Calculated properties

When SrAuBi (P6_3mc) is calculated with r2SCAN+rVV10, the E_form is -0.8 eV/atom.
We ran r2SCAN+rVV10 on RbSnSbSe3 (P2_1/m) and found that its E_form is -0.7 eV/atom.
We ran r²SCAN on VMoPt14 (P4/mmm) and found that its E_form is -0.2 eV/atom.
When YMg2Ru (Cmcm) is calculated with r²SCAN, the E_form is -0.2 eV/atom.